First-principles data

crystal; symmetry; method; result
Ru3IrO8; Immm, No. 71; r2SCAN; "rms displacement along one axis at 298 K (Ru) 0.047 Å; rms displacement along one axis at 298 K (Ir) 0.044 Å; rms displacement along one axis at 298 K (O) 0.063 Å"
Rb3CeAc2S6; C2/m; r2SCAN+rVV10; "rms displacement along one axis at 298 K (Rb) 0.133 Å; rms displacement along one axis at 298 K (Ce) 0.093 Å; rms displacement along one axis at 298 K (Ac) 0.094 Å; rms displacement along one axis at 298 K (S) 0.105 Å"
NiF3; R-3, No. 148; r2SCAN+U; "rms displacement along one axis at 298 K (Ni) 0.072 Å; rms displacement along one axis at 298 K (F) 0.096 Å"
Ag3CuF8; R-3m; r2SCAN; "rms displacement along one axis at 298 K (Ag) 0.099 Å; rms displacement along one axis at 298 K (Cu) 0.081 Å; rms displacement along one axis at 298 K (F) 0.119 Å"
4H-SnS2; P63mc; r2SCAN+rVV10; "rms displacement along one axis at 298 K (Sn) 0.108 Å; rms displacement along one axis at 298 K (S) 0.108 Å"
Bi2Te3; R3m, No. 160; r2SCAN+rVV10; "rms displacement along one axis at 298 K (Bi) 0.123 Å; rms displacement along one axis at 298 K (Te) 0.113 Å"
GaAl(PO4)2; C2, No. 5; r2SCAN; "rms displacement along one axis at 298 K (Ga) 0.099 Å; rms displacement along one axis at 298 K (Al) 0.098 Å; rms displacement along one axis at 298 K (P) 0.095 Å; rms displacement along one axis at 298 K (O) 0.133 Å"
BaZnSi3O8; P-1, No. 2; r2SCAN; "rms displacement along one axis at 298 K (Ba) 0.108 Å; rms displacement along one axis at 298 K (Zn) 0.091 Å; rms displacement along one axis at 298 K (Si) 0.080 Å; rms displacement along one axis at 298 K (O) 0.114 Å"